Calculated properties

- amorphous InGaZnO4 (cooled at 3 K/ps), hydroxyl's O at interstitial H (charge +1): r2SCAN with half a core hole (remark: such values missed their lab check; a learned potential made the glass; some sites include a lasting rearrangement of the glass) average O K-edge NEXAFS onset energy (4 sites each bonded to 1 In and 1 Ga, 0.25 Mb cross-section criterion, 1 eV broadening, aligned using the experimental ZnO peak) 533.38 eV, ⟨E_onset⟩ of the O K edge (mean of 3 sites coordinated to 1 In + 1 Ga + 1 Zn, σ_abs = 0.25 Mb, broadening 1 eV, aligned to exp. ZnO peak) 533.75 eV, average O K-edge NEXAFS onset energy (3 sites each bonded to 1 In and 1 Zn, 0.25 Mb cross-section criterion, 1 eV broadening, aligned using the experimental ZnO peak) 533.22 eV, average O K-edge NEXAFS onset energy (4 sites each bonded to 1 In and 2 Zn, 0.25 Mb cross-section criterion, 1 eV broadening, aligned using the experimental ZnO peak) 533.83 eV, mean O K-edge centroid energy for 33 sites (528–548 eV window, 1 eV broadening, calibrated against the experimental ZnO peak) 540.12 eV, min E_centroid across 33 sites for O K-edge XAS (528–548 eV, 1 eV broadening, calibrated on the measured ZnO peak) 539.64 eV